Simulation summary

formula, case, theory, remark, vertical trap level ET − EV(a-Al2O3) for charge 0 → +1 [eV], Franck-Condon shift in the final state of the 0 → +1 charge transition [eV], ΔQ between the relaxed geometries of charge states +1 and 0 [amu^½ Å]
an O vacancy near the interface of amorphous Al2O3 on amorphous SiO2, "5.2 Å into the amorphous Al2O3 from interface 1, at a site bonded to 4 Al", HSE06, one site in one model; a metastable level; includes a wider rearrangement of the stack; not converged with the cell's size; this method missed its lab check; includes rebonding, 2.00, 1.84, 21.3